crystal; symmetry; case; method; remark; result
NbVN; P4/nmm; -; HSE; -; calculated band gap 0.00 eV
WC-type molybdenum monocarbide; -; -2% [1-100] uniaxial strain; SCAN; -; volume 10.2 Å³/atom
SnZn2Ni4Fe; P4/mmm, #123; -; MACE-MPA-0 (machine-learned potential); "not the ground state; doubtful: it relaxed to a cell whose proportions differ from the given one's by over 8%"; "shear modulus (Hill average) 48.59 GPa; Young's modulus (Hill average) 131.1 GPa; elastic constant C11 207.2 GPa; elastic constant C12 77.48 GPa; elastic constant C13 143.2 GPa; elastic constant C33 186.0 GPa"
Bi2NiCoCe; P4/nmm, #129; -; SevenNet-l3i5 (machine-learned potential); -; energy of formation -0.23 eV/atom